First-principles data

With HISS, we obtain for a near-interfacial silicon vacancy in a SiO2/Si0.75Ge0.25 heterostructure ((001) orientation, Si0.75Ge0.25 strained in plane to match silicon) (3.5 Å into the Si0.75Ge0.25 from interface 1) (remark: one site in one model; shallow levels aren't counted; a nearby site is lower; a lower state of another sort isn't counted; includes a wider rearrangement of the stack) a lowest-energy charge state with the Fermi level at the Si0.75Ge0.25 valence band edge of 0.00 e and a stable defect charge state at EF = EC of Si0.75Ge0.25 of -2 e.
With r2SCAN, we obtain for an O atom (bonded to 4 Zn at 1.92 to 2.16 Å) in amorphous In-Zn oxide (In:Zn = 1:5) (defect-free, quenched sample 3) (remark: such values missed their lab check; a learned potential made the glass) a ¹⁷O quadrupole coupling C_Q (eQV_zz/h) of 2.78 MHz and a η (EFG) of 0.29.
With r²SCAN on r²SCAN+rVV10 geometries, we obtain for a surface Si atom (bonded to Si and 2 Ge, and to Si of the adsorbate; level with the adsorbate-free surface's top heavy atom) beside the adsorbed product of the step Si-H* + SiH(NMe2)3 → Si-SiH(NMe2)2* + HNMe2 on H/Si0.5Ge0.5(100)-(2×1) with two H per dimer, one on each atom (coverage 0.82 per nm²) (remark: one random arrangement of the alloy; the product may have lower forms) a ground-state Bader charge of Si of 0.06 e and a QTAIM charge of Si in the presence of the core hole, including the hole's charge of -1.06 e.
With r2SCAN, we obtain for the (Zr_Si–Zr_Si) defect complex in alpha-quartz silicon dioxide (space group P3_221) (net spin 1 μB at charge +1 and 0 μB at charge 0) (remark: it has rearranged away from the named sites; the pair isn't bound at some charges; from an extrapolated curve; such values missed their lab check) a Franck–Condon relaxation energy in charge state +1 after a vertical transition from charge state 0 of 1.50 eV and a Huang–Rhys factor S for relaxation in charge state +1 from the geometry of charge state 0 of 65.
With r2SCAN, we obtain for an O atom (bonded to 3 Ga at 1.83 to 2.00 Å) in amorphous indium gallium oxide with an atomic In:Ga ratio of 1:5 (defect-free, quenched sample 7) (remark: such values missed their lab check; a learned potential made the glass) a ¹⁷O quadrupole coupling C_Q (eQV_zz/h) of 4.75 MHz and a η (EFG) of 0.49.
Calculations on Si_2O≡Si dangling bond near the Si(001)/HfO2 interface (0.6 Å into the Si from interface 2, the lower (001) face of Si against HfO2, total charge 0, reaction: Si• + H2O → Si-OH + H) with HSE06 (remark: one path at one site in one model; the released atom ends up bonded, not free; an end point may not be fully relaxed; the path dips below its start; not checked against measurements) yield a total-energy change from initial to final state of -0.46 eV.
With r²SCAN ΔSCF, we obtain for the metal atom (of those within 4 Å) whose 1s level changes most at an O vacancy (charge +2) in amorphous InGaZnO4 (a-InGaZnO4) (remark: not checked against measurements; a learned potential made the glass; without the cell's charged background, about 0.2 eV higher per unit of positive charge; some sites include a lasting rearrangement of the glass) a mean In 3d core-level binding-energy shift over 24 In sites (relative to the In mean in the defect-free film) of 0.41 eV, a lowest In 3d chemical shift from the mean indium binding energy in the defect-free film (24 sites where the atom is indium) of -0.17 eV and an In 3d binding energy minus its mean over In atoms in the defect-free film, highest of 24 sites where the atom in question is In of 0.84 eV.
With r²SCAN+rVV10, we obtain for Fe ad-cluster of 6 atoms on Ir(111) (lowest flat-lying form) (remark: the program warned about an electronic state; its magnetic state differs between methods) a shortest Fe-Fe internuclear distance in the cluster of 2.52 Å, a shortest adsorbate–Ir(surface) distance of 2.45 Å, a total Bader charge of the cluster of 2.69 e, a Σm_Hirshfeld over the cluster atoms (spin only) of 21.0 μ_B and an adhesion energy relative to the free cluster frozen in its supported geometry (positive = bound) of 18.38 eV.
Calculations on the etch step *HfF4 + HCl(g) → *HfF4-Cl + H (on 1 O), where Cl is shared with Hf (HCl splitting its H-Cl bond) on F-covered amorphous HfO2 (6.7 F atoms/nm²) (at a site where one Hf atom starts bonded to O at 1.96, O at 2.03, O at 2.03, F at 2.16, F at 2.18, F at 2.25, F at 2.43 Å, 1.19 nm² cell) with rev-vdW-DF2//r²SCAN+rVV10 (remark: not checked against measurements; a barrierless path may exist; a higher saddle may lie on the way; one patch of a glass that a learned potential made; one site of one small amorphous model; other bonds change too; the product isn't quite the equation's; the saddle covers only a later part of the step; the saddle covers only part of the step; the saddle may be that of another motion; the surface is metastable, as it has a lower form) yield a barrier height for the reverse reaction of 0.53 eV.
With r²SCAN+rVV10, we obtain for a 3-atom Sb cluster on bare C54-TiSi2(001) (lowest form found, including any reaction with the surface) (remark: it reacts with the surface, and a lower structure may well be missing; the thin slab distorts; the surface is metastable, as it has a lower form) a shortest Sb-Sb internuclear distance in the cluster of 3.08 Å, a shortest adsorbate–Si(surface) distance of 2.55 Å, a total Bader charge of the cluster of -1.06 e, a Σm_Hirshfeld over the cluster atoms (spin only) of 0.0 μ_B and an adhesion energy relative to the free cluster frozen in its supported geometry (positive = bound) of 9.09 eV.
With B3LYP-D4/C-PCM, we obtain for the fourth transition state in the aqueous cleavage of the Si-O bond of Si(CH2CH2CF3)(OH)2-OSiH3 (a cluster model of a low-k film or a silane's monolayer) by HF with H3O⁺ (3 further explicit waters, etchant at 1 mol/L, its parts already together, associative path; at this point: Si-O breaks) a r(Si–O_leaving) of 2.214 Å and an imaginary frequency (absolute value) of 72 1/cm.
Calculations on a single W adatom on Ta(110) with Ge in a quarter of its top layer with r²SCAN+rVV10 (remark: the adatom is metastable, as it's lower once it enters or rearranges the surface; the clean slab's structure differs between functionals; the added element's arrangement is assumed) yield a d_min(adatom–Ge) at the lowest-energy adsorption site of 2.48 Å, a vertical adatom height in the most favourable adsorption site, referenced to the clean surface's outermost atom of 1.34 Å, a net atomic charge from Bader analysis at the most stable site of -0.53 e and a magnitude of the adatom's Hirshfeld magnetic moment (spin only) at the lowest-energy site of 0.00 μ_B.
With PBEsol, we obtain for interfacial diffusion of Pd along the Ti-terminated Ir(111)–TiN(111) coincidence boundary (matched at 16:13 surface cells, rotated by 13.9°, TiN strained by 0.8% and 0.8%) (remark: the same calculation in r2SCAN missed its lab check; an idealized interface; metastable, as the host can rebuild around the defect) an Em(Pd_Ir–V_Ir) along [-101] of 2.46 eV and an Em(Pd_Ir–V_Ir) along [1-21] of 2.46 eV.
With PW6B95-D3(BJ)//ωB97X-D3(BJ), we obtain for the post-abstraction complex for Al(CH3)3 + NH2 → Al(CH2)(CH3)2 + NH3 (gas phase) (doublet) (remark: not checked against measurements) a H_rel (298 K, separated reactants as zero) of -126.4 kJ mol⁻¹.
With r2SCAN, we obtain for the (As_Ge–N_O) defect complex in rutile germanium oxide (charge 0, Cs symmetry, atom: the defect's N, with 1 As and 2 Ge as neighbours) a highest single-atom vibrational wavenumber with all other atoms frozen of 918 1/cm, a middle principal Einstein frequency of the atom with the rest of the lattice held fixed of 789 1/cm and a lowest vibrational wavenumber from the single-atom partial Hessian (all other atoms frozen) of 384 1/cm.
Calculations on an O atom (bonded to 3 Ga; 2.50 Å from the defect) (the lower in coupling of 2 such) at an O vacancy holding two H (charge +2; as one H on metal and a hydroxyl; the missing O was bonded to 3 Ga; nearest metals Ga at 1.8 Å, Ga at 2.0 Å, Ga at 2.2 Å, Ga at 3.1 Å and Zn at 3.6 Å) in amorphous gallium zinc oxide with an atomic Ga:Zn ratio of 5:1 with LAK on r²SCAN geometries (remark: such values missed their lab check; a learned potential made the glass) yield a ¹⁷O quadrupole coupling C_Q (eQV_zz/h) of 2.04 MHz.